Computed values

compound; symmetry; case; experimental value; functional; remark; result
tetragonal Cs2Au2Hg(112) surface; I4/mmm; -; -; r2SCAN; -; surface energy 0.1 J/m²
monoclinic TcAu2Tl5; P21/m; -; -; r2SCAN; -; "density 12.29 g/cm³; energy above competing phases 46 meV/atom; cohesive energy 2.94 eV/atom; states at Fermi level 0.47 per eV per atom"
hexagonal KBa2BiFe4O10; P63mc; -; -; r2SCAN; -; "largest atomic moment 3.67 μB; magnetisation 0.00 T; lead of parallel spins over the best other order -466 meV per magnetic atom"
tetragonal LiMnRhO4; P4122; element: Li; -; r²SCAN+U; -; theoretical band gap with all the Li removed 0.00 eV
trigonal In2Ge2Te5; P-31m; -; -; r²SCAN+rVV10; -; net moment 0.0 μB per atom
RuAl2Ge; Pna21; no spin; -; r2SCAN; -; energy of formation -0.4 eV per atom
tetragonal Ta2IrSi; P42/n; -; -; a learned potential, on a structure that the potential relaxed and DFT didn't; -; "volume by a learned potential, on a structure that it relaxed and DFT didn't 15.61 Å³ per atom; formation energy by a learned potential, on a structure that it relaxed and DFT didn't -0.624 eV per atom; energy above rivals by a learned potential, on a structure that it relaxed and DFT didn't 90 meV per atom"
BaBiCuF7; Pna21; -; -; r2SCAN; -; theoretical least direct gap 1.59 eV
hexagonal TiVS2; P63/mmc; -; -; r2SCAN; -; "largest atomic moment 2.06 μB; magnetisation 0.00 T; size of the spin polarisation at Fermi level 0.00 %; lead of parallel spins over the best other order -315 meV per magnetic atom"
V7Se8; P-3m1; -; -; r²SCAN+D4; -; "gain of a spin spiral over the lowest collinear order 0.0 meV per magnetic atom; twist of the spin spiral 0 ° per nm; angle from collinear of the spiral's nearest spins that turn 0.00 °; share of a twist's cost that competing couplings take away 100 %"
tetragonal bismuth; I41/amd; -; Bi (R-3m): bulk modulus = 30.973 GPa (298 K, isothermal); PBEsol; -; bulk modulus 55 GPa
orthorhombic CaAgCoF6; Pca21; -; -; r²SCAN+U; the magnetic order is undecided; "largest atomic moment 2.63 μB; magnetisation 0.00 T; lead of parallel spins over the best other order -33 meV per magnetic atom"